DFT results

[transition-state theory on optB88-vdW//r2SCAN+rVV10] clean (100)-oriented TiN surface, trihydrido(trimethylamine)aluminium adsorbed, A = 1.16 nm² per cell (remark: not checked against measurements; its electronic state is in doubt): Arrhenius activation energy of molecular desorption (250 °C) = 1.81 eV, log10 of the rate constant of molecular desorption in s⁻¹ (150 °C) = -3.8, log10 of the rate constant of molecular desorption in s⁻¹ (250 °C) = 0.3, log10 of the rate constant of molecular desorption in s⁻¹ (350 °C) = 3.1, log10 of the rate constant of molecular desorption in s⁻¹ (450 °C) = 5.1
[transition-state theory on r2SCAN+rVV10] (101)-oriented α-cristobalite SiO2 with single ≡Si–OH groups at a surface concentration of 4.9 nm⁻², MoCl5 adsorbed on a full inhibitor layer of (dimethylamino)trimethylsilane (bound by SiMe3(NMe2) + H* → SiC3H9* + C2H7N; 2.5 per nm²), less one molecule per cell,, A = 1.63 nm² per cell (remark: not checked against measurements; with estimated vibrations): Arrhenius activation energy of molecular desorption (400 °C) = 0.63 eV, log10 of the prefactor of molecular desorption in s⁻¹ (400 °C) = 16.5, log10 of the rate constant of molecular desorption in s⁻¹ (250 °C) = 10.5, log10 of the rate constant of molecular desorption in s⁻¹ (400 °C) = 11.9, log10 of the rate constant of molecular desorption in s⁻¹ (550 °C) = 12.7
[transition-state theory on optB88-vdW//r2SCAN+rVV10] clean (110) surface of tungsten, WF6 adsorbed on a full inhibitor layer of bis(dimethylamino)dimethylsilane (bound by SiMe2(NMe2)2 → SiC4H12N* + C2H6N*; 1.3 per nm²), less one molecule per cell,, A = 1.48 nm² per cell (remark: not checked against measurements; with estimated vibrations): Arrhenius activation energy of molecular desorption (400 °C) = 2.41 eV, log10 of the rate constant of molecular desorption in s⁻¹ (250 °C) = -5.6, log10 of the rate constant of molecular desorption in s⁻¹ (400 °C) = -0.4, log10 of the rate constant of molecular desorption in s⁻¹ (550 °C) = 2.9
[transition-state theory on optB88-vdW//r2SCAN+rVV10] bare amorphous HfO2 surface, methoxo(methyl)bis(methylcyclopentadienyl)hafnium adsorbed, A = 1.19 nm² per cell (remark: not checked against measurements; crowded by its periodic images; one patch of a glass that a learned potential made; the adsorbed molecule has a nearly broken bond): Arrhenius activation energy of molecular desorption (250 °C) = 2.69 eV, log10 of the rate constant of molecular desorption in s⁻¹ (150 °C) = -11.7, log10 of the rate constant of molecular desorption in s⁻¹ (250 °C) = -5.5, log10 of the rate constant of molecular desorption in s⁻¹ (350 °C) = -1.4, log10 of the rate constant of molecular desorption in s⁻¹ (450 °C) = 1.6
[transition-state theory on rev-vdW-DF2//r2SCAN+rVV10] clean (111) surface of copper, RuO4 adsorbed on a full inhibitor layer of butyl(dimethylamino)dimethylsilane (bound by SiMe2(nBu)(NMe2) → SiC8H20N* + ½ H2; 1.3 per nm²), less one molecule per cell,, A = 1.48 nm² per cell (remark: not checked against measurements; a better pose may have been missed; with estimated vibrations): Arrhenius activation energy of molecular desorption (250 °C) = 2.79 eV, log10 of the rate constant of molecular desorption in s⁻¹ (150 °C) = -16.2, log10 of the rate constant of molecular desorption in s⁻¹ (250 °C) = -9.8, log10 of the rate constant of molecular desorption in s⁻¹ (350 °C) = -5.5
[transition-state theory on HSE06-D3(BJ)//r2SCAN+rVV10] amorphous InGaZnO4 with 6.9 OH/nm², bis(ethylbenzene)molybdenum adsorbed, A = 1.16 nm² per cell (remark: not checked against measurements; an electron probably moves on adsorption; one patch of a glass that a learned potential made; the slab has a lower form): Arrhenius activation energy of molecular desorption (250 °C) = 1.27 eV, log10 of the rate constant of molecular desorption in s⁻¹ (150 °C) = 3.0, log10 of the rate constant of molecular desorption in s⁻¹ (250 °C) = 6.0, log10 of the rate constant of molecular desorption in s⁻¹ (350 °C) = 7.9, log10 of the rate constant of molecular desorption in s⁻¹ (450 °C) = 9.3
[transition-state theory on r2SCAN+rVV10] bare Co(0001), dichlorobis(cyclopentadienyl)hafnium adsorbed, 0.84 nm² cell (remark: crowded by its periodic images; the adsorbed molecule has a nearly broken bond): Arrhenius activation energy of molecular desorption (250 °C) = 1.80 eV, log10 of the prefactor of molecular desorption in s⁻¹ (250 °C) = 18.1, log10 of the rate constant of molecular desorption in s⁻¹ (150 °C) = -3.3, log10 of the rate constant of molecular desorption in s⁻¹ (250 °C) = 0.8, log10 of the rate constant of molecular desorption in s⁻¹ (350 °C) = 3.5, log10 of the rate constant of molecular desorption in s⁻¹ (450 °C) = 5.5
[transition-state theory on r2SCAN+rVV10] rutile SnO2(110) with 4.7 nm⁻² terminal OH and 4.7 nm⁻² bridging OH, tetrakis(dimethylamido)hafnium adsorbed on a full inhibitor layer of (dimethylamino)trimethylsilane (bound by SiMe3(NMe2) + H* → SiC3H9* + C2H7N; 2.3 per nm²), less one molecule per cell,, A = 1.29 nm² per cell (remark: not checked against measurements; sensitive to the slab's thickness; with estimated vibrations): Arrhenius activation energy of molecular desorption (250 °C) = 0.98 eV, log10 of the prefactor of molecular desorption in s⁻¹ (250 °C) = 19.1, log10 of the rate constant of molecular desorption in s⁻¹ (150 °C) = 7.4, log10 of the rate constant of molecular desorption in s⁻¹ (250 °C) = 9.6, log10 of the rate constant of molecular desorption in s⁻¹ (350 °C) = 11.1
[transition-state theory on r2SCAN+rVV10] disordered RuO2 layer on Ru(0001), with 3.8 OH per nm² (a model of ruthenium's native oxide), dicarbonyl(cyclopentadienyl)(ethyl)ruthenium adsorbed, A = 1.57 nm² per cell (remark: not checked against measurements; one patch of a glass that a learned potential made): Arrhenius activation energy of molecular desorption (250 °C) = 1.02 eV, log10 of the prefactor of molecular desorption in s⁻¹ (250 °C) = 18.1, log10 of the rate constant of molecular desorption in s⁻¹ (150 °C) = 6.0, log10 of the rate constant of molecular desorption in s⁻¹ (250 °C) = 8.3, log10 of the rate constant of molecular desorption in s⁻¹ (350 °C) = 9.9, log10 of the rate constant of molecular desorption in s⁻¹ (450 °C) = 11.0
[transition-state theory on r2SCAN+rVV10] amorphous Al2O3 with a surface F density of 7.2 nm⁻², tetrakis(ethylmethylamido)hafnium adsorbed, A = 2.22 nm² per cell (remark: not checked against measurements; includes a rearrangement of the surface; one patch of a glass that a learned potential made; the slab has a lower form): Arrhenius activation energy of molecular desorption (250 °C) = 2.91 eV, log10 of the prefactor of molecular desorption in s⁻¹ (250 °C) = 24.3, log10 of the rate constant of molecular desorption in s⁻¹ (150 °C) = -10.4, log10 of the rate constant of molecular desorption in s⁻¹ (250 °C) = -3.7, log10 of the rate constant of molecular desorption in s⁻¹ (350 °C) = 0.8, log10 of the rate constant of molecular desorption in s⁻¹ (450 °C) = 4.0
[transition-state theory on r2SCAN+rVV10] bare Ru(0001), bis(ethylcyclopentadienyl)ruthenium adsorbed on a full inhibitor layer of (3-aminopropyl)triethoxysilane (bound by APTES → SiC9H22NO3* + ½ H2; 1.3 per nm²), 1.57 nm² cell (remark: not checked against measurements; with estimated vibrations): Arrhenius activation energy of molecular desorption (250 °C) = 0.87 eV, log10 of the prefactor of molecular desorption in s⁻¹ (250 °C) = 18.2, log10 of the rate constant of molecular desorption in s⁻¹ (150 °C) = 7.8, log10 of the rate constant of molecular desorption in s⁻¹ (250 °C) = 9.9, log10 of the rate constant of molecular desorption in s⁻¹ (350 °C) = 11.2
[transition-state theory on optB88-vdW//r2SCAN+rVV10] GaN(0001) with a mixed 3:1 OH:H2O termination, one group on every top Ga atom, tetrakis(dimethylamido)hafnium adsorbed, A = 1.05 nm² per cell (remark: not checked against measurements; a lower, reacted state exists; the polar slab has an unscreened field; the slab has a lower form): Arrhenius activation energy of molecular desorption (250 °C) = 1.08 eV, log10 of the rate constant of molecular desorption in s⁻¹ (150 °C) = 10.0, log10 of the rate constant of molecular desorption in s⁻¹ (250 °C) = 12.4
[transition-state theory on r2SCAN+rVV10] bare NiSi(010), in the setting Pnma, whose b is the shortest axis, tetrakis(dimethylamido)hafnium adsorbed on a full inhibitor layer of aniline (bound by aniline → C6H6N* + H*; 2.7 per nm²), less one molecule per cell,, 1.13 nm² cell (remark: not checked against measurements; the slab has a lower form; with estimated vibrations): Arrhenius activation energy of molecular desorption (250 °C) = 1.04 eV, log10 of the prefactor of molecular desorption in s⁻¹ (250 °C) = 19.1, log10 of the rate constant of molecular desorption in s⁻¹ (150 °C) = 6.6, log10 of the rate constant of molecular desorption in s⁻¹ (250 °C) = 9.0, log10 of the rate constant of molecular desorption in s⁻¹ (350 °C) = 10.6
[transition-state theory on r2SCAN+rVV10] Ge(100)-(2×1):H with one H per dimer atom, Si2H6 adsorbed, A = 1.28 nm² per cell (remark: not checked against measurements): Arrhenius activation energy of molecular desorption (250 °C) = 0.26 eV, log10 of the prefactor of molecular desorption in s⁻¹ (250 °C) = 15.5, log10 of the rate constant of molecular desorption in s⁻¹ (150 °C) = 12.4, log10 of the rate constant of molecular desorption in s⁻¹ (250 °C) = 13.0
[transition-state theory on HSE06-D3(BJ)//r2SCAN+rVV10] amorphous WO3 with an OH density of 4.1 nm⁻², as a model of native W oxide, H2 adsorbed on a full inhibitor layer of acetic acid (bound by AcOH + OH* → C2H3O2* + H2O; 3.4 per nm²), A = 1.46 nm² per cell (remark: r2SCAN+rVV10 missed its lab check on layers' densities and losses; one patch of a glass that a learned potential made; the reference surface relaxed to a lower form): Arrhenius activation energy of molecular desorption (250 °C) = 0.03 eV, log10 of the rate constant of molecular desorption in s⁻¹ (150 °C) = 12.3, log10 of the rate constant of molecular desorption in s⁻¹ (250 °C) = 12.4, log10 of the rate constant of molecular desorption in s⁻¹ (350 °C) = 12.4, log10 of the rate constant of molecular desorption in s⁻¹ (450 °C) = 12.4
[transition-state theory on r2SCAN+rVV10] bare β-Mo2N(001), MoCl5 adsorbed, A = 1.44 nm² per cell (remark: not checked against measurements; r2SCAN+rVV10's magnetism here may be an artefact; the slab has a lower form): Arrhenius activation energy of molecular desorption (250 °C) = 7.13 eV, log10 of the prefactor of molecular desorption in s⁻¹ (250 °C) = 19.3, log10 of the rate constant of molecular desorption in s⁻¹ (150 °C) = -65.6, log10 of the rate constant of molecular desorption in s⁻¹ (250 °C) = -49.4, log10 of the rate constant of molecular desorption in s⁻¹ (350 °C) = -38.3, log10 of the rate constant of molecular desorption in s⁻¹ (450 °C) = -30.4